DFT results

Q: What does DFT (LDA) give for cubic In2Ir [Fm-3m, cubic]?
A: The mean atomic volume is 20.6 Å³/atom.

Task: estimate the DFT-PBEsol result for tetragonal Al2Ga2Mg [I4/mmm, tetragonal].
Answer: mean atomic volume 18.6 Å³/atom

Task: estimate the DFT-r2SCAN result for monoclinic Ag3GaIn2Se6 [C2/m, monoclinic].
Answer: electronic density of states near the Fermi level (within about 0.4 eV) 0.269 states/eV per atom and ΔE_mix vs. R-3m AgInSe2 and R-3m AgGaSe2 6.485 meV per atom

Task: estimate the DFT-r2SCAN result for an Al atom occupying a Si lattice site (Al(Si)) (next to 6 Ni and 2 Si) in orthorhombic GeNi4Si3 [Cmc2_1, orthorhombic] (Al doping level: 8.33%).
Answer: a-axis length 6.681 Å, unit cell dimension b 11.33 Å, c-axis lattice parameter 5.202 Å, mean dopant–neighbour distance over the 8 closest atoms 2.507 Å and volume change per atom 0.468 %

Task: estimate the SevenNet-l3i5 (machine-learned potential) result for a Co atom occupying a Ni lattice site (Co(Ni)) (6-fold site) in hexagonal Ni5Pu [P6/mmm, hexagonal] (sublattice concentration 1/30).
Answer: substitution energy 0.47 eV

Task: estimate the DFT-PBEsol result for a Zr atom occupying a Tm lattice site (Zr(Tm)) in half-Heusler AuSnTm (sublattice concentration 1/8).
Answer: a-axis length 6.630 Å, mean dopant–neighbour distance over the 4 closest atoms 2.780 Å and volume change per atom -1.617 %

Task: estimate the DFT-PBEsol result for monoclinic Ge6Sc3Si6Y [Cm, monoclinic].
Answer: mean atomic volume 17.6 Å³/atom

Task: estimate the PET-OMat-S (machine-learned potential) result for the (100) surface plane of tetragonal CeNi2P2 [I4/mmm, tetragonal] (slab thickness = 5.8 Å).
Answer: surface formation energy 1.37 J m-2

Q: What does DFT-PBEsol give for Ta2Si3Ge [Amm2]?
A: The computed E_g is 0.00 eV.
In experiments on TaGe0.5Si1.5 (alloy), the band gap is 0 eV (metallic, no gap).

Q: What does DFT-HSE06 give for As substituting for Te in Cs6OTe2 [Fm-3m] (25% As)?
A: The total spin moment per cell is 1 Bohr magnetons.

Q: What does DFT-PBEsol give for tetragonal Co4Ni [I4/m, tetragonal]?
A: The formation energy is 0.01 eV/atom.

Q: What does DFT-r2SCAN give for a Pt atom occupying an Au lattice site (Pt(Au)) in cubic AlAu2Hf [Fm-3m, cubic] (sublattice concentration 1/16) (remark: doubtful)?
A: The substitution energy is -1.32 eV.